Q: What does HSE06 hybrid DFT give for the (101̄0) YAgSe₂ surface in P3̄m1, no. 164 (13.9 Å slab)?
A: The surface energy is 0.55 J/m2.

Task: estimate the DFT (PBEsol) result for the (112̄0) HfNi₂As₂ surface in P3̄m1, no. 164 (3.9 Å slab).
Answer: surface energy 1.30 J/m2

Task: estimate the r2SCAN+SOC result for the (110) surface of MgPt5Zn4 in P4/mmm (8.1 Å film) (remark: doubtful: it includes the strain energy of another functional's geometry).
Answer: surface energy 1.76 J/m2

Task: estimate the PET-OMat-S (machine-learned potential) result for the (100) V₇Ru surface in I4/mmm, no. 139 (6.3 Å slab).
Answer: surface energy 2.64 J/m2

Q: What does PET-OMat-S (machine-learned potential) give for the (010) Mg₅Sn₂ surface in Ibam, no. 72 (14.1 Å slab)?
A: The surface energy is 0.57 J/m2.

Q: What does r2SCAN+SOC give for the (001) surface of Zr6NbRh5 in Immm (13.7 Å film) (remark: doubtful: it includes the strain energy of another functional's geometry)?
A: The surface energy is 1.63 J/m2.

Q: What does HISS+SOC give for the (010) La₂AlSi surface in Amm2, no. 38 (11.2 Å slab) (remark: doubtful: it includes the strain energy of another functional's geometry)?
A: The surface energy is 1.21 J/m2.

Task: estimate the HSEsol result for the (100) Sr₃Mg₂Zn₇ surface in C2/m, no. 12 (14.0 Å slab) (remark: doubtful: it includes the strain energy of another functional's geometry).
Answer: surface energy 0.75 J/m2

Task: estimate the MACE-MPA-0 (machine-learned potential) result for the (100) V₂Pt₃Pd surface in Cmmm, no. 65 (7.7 Å slab).
Answer: surface energy 2.04 J/m2

Q: What does DFT (PBEsol) give for the (110) V₄WIr₅ surface in P4/mmm, no. 123 (5.8 Å slab)?
A: The surface energy is 3.47 J/m2.

Task: estimate the r2SCAN meta-GGA result for the (111) Rh₃Sn surface in Pm3̄m, no. 221 (9.0 Å slab).
Answer: surface energy 1.41 J/m2

Task: estimate the PET-OMat-S (machine-learned potential) result for the (001) orthorhombic perovskite YbVO₃ surface (7.8 Å slab).
Answer: surface energy 1.52 J/m2

Task: estimate the WC result for the (101) YB₂C₂ surface in I4/mcm, no. 140 (8.5 Å slab) (remark: doubtful: it includes the strain energy of another functional's geometry).
Answer: surface energy 2.02 J/m2

Task: estimate the HISS result for the (010) Zr₂Ti₃N₅ surface in Immm, no. 71 (4.4 Å slab) (remark: doubtful: it includes the strain energy of another functional's geometry).
Answer: surface energy 1.57 J/m2

Q: What does r2SCAN meta-GGA give for the (100) surface of Sc5Co2In4 in Pbam (7.5 Å film)?
A: The surface energy is 1.31 J/m2.

Q: What does r2SCAN meta-GGA give for the (101) surface of BaFe2Si2 in I4/mmm (11.4 Å film) (remark: doubtful: the reference from which the result counts may be unsound)?
A: The surface energy is 0.80 J/m2.

Q: What does r2SCAN meta-GGA give for the (11-20) surface of alpha-MoB2 in P6/mmm (7.5 Å film)?
A: The surface energy is 2.29 J/m2.

Task: estimate the EAM (force field) result for the (100) surface of W5Mo4 in C2/m (9.4 Å film).
Answer: surface energy 2.91 J/m2

Task: estimate the r2SCAN+D3(BJ) result for the (100) surface of Hg2ZnTe3 in I-4m2 (11.2 Å film).
Answer: surface energy 0.32 J/m2

Task: estimate the DFT (PBEsol) result for the (100) surface of Sr2BeP2 in Cmc21 (3.9 Å film).
Answer: surface energy 0.72 J/m2

Task: estimate the r2SCAN meta-GGA result for the (110) AcSCl surface in F4̄3m, no. 216 (22.1 Å slab).
Answer: surface energy 0.51 J/m2

Task: estimate the MS-PBEl result for the (100) Ag₂Al surface in P4/nmm, no. 129 (8.6 Å slab) (remark: doubtful: it includes the strain energy of another functional's geometry).
Answer: surface energy 0.98 J/m2

Task: estimate the DFT (PBEsol) result for the (110) MgSc₃Ir₂ surface in P4/mmm, no. 123 (6.6 Å slab).
Answer: surface energy 1.47 J/m2

Q: What does r2SCAN+rVV10 give for the (100) surface of Mg2Cd3Se2Te3 in Imm2 (8.9 Å film) (remark: doubtful: it includes the strain energy of another functional's geometry)?
A: The surface energy is 0.42 J/m2.